Calculated properties

[r²SCAN+rVV10] rhombohedral HfO2 (111) slab model (space group R3, No. 146, 5 cation layers, no substrate), indexed on a 5.1 × 5.1 × 5.1 Å cell, with 1 × (F⁻ added on the positive face and O replaced by F on the negative face) per 44 Å² cell (remark: not checked against measurements; it may have no barrier to the lower form; only metastable): average M–O_4c bond length on the negative polar face = 2.16 Å, mean atoms-in-molecules (AIM) charge per O atom bonded to 4 cations at the negative (P−) polar face = -1.33 e